DFT results

compound & symmetry & theory & computed energy gap between occupied and unoccupied states [eV] \\
\hline
tetragonal chromium oxide trifluoride & P4$_{1}$, tetragonal & rVV10 & 1.267 \\